Computed values

| Compound | Case | Functional | Remark | Result |
|---|---|---|---|---|
| Sr/Mo co-substituted Pca2₁ HfO2 (Sr on 3.12% of cation sites, Mo on 3.12% of cation sites) | σ = 0, one Hf30SrMoO64 SQS supercell, coherent polarization reversal with polar/spacer layer exchange | PBEsol | the same calculation in r2SCAN+rVV10 missed its lab check; another path to the same state is lower; real films switch at far lower fields | intrinsic coercive field from the path's steepest slope (forward) 11.6 MV/cm; intrinsic coercive field from the path's steepest slope (backward) 12.2 MV/cm |
| SiCH3 adsorbed on Ni-terminated δ-Ni2Si(100) (axes b < a < c) precovered with 13.4 Si per nm² | 1.05 nm² cell | RPBE//rev-vdW-DF2 | the same calculation in rev-vdW-DF2 missed its lab check on clean surfaces | formation energy (against CH4(g), SiH4(g) and H2(g)) 0.28 eV; change in adsorption energy from the clean surface (positive if weaker) 0.56 eV |